Task: estimate the optB88-vdW result for AlMg2Pd5 (Pbam).
Answer: density of states within about 0.4 eV of the Fermi level 0.229 states/eV per atom